Computed values

Q: What does hybrid DFT (HSE06) give for Ba2HfTe4 [P21/m]?
A: The computed band gap is 2.09 eV.

Q: What does hybrid DFT (HSE06) give for Rb$_2$PmHoS$_4$ [P2/m, #10] (remark: 4f levels left out)?
A: The computed band gap is 3.14 eV.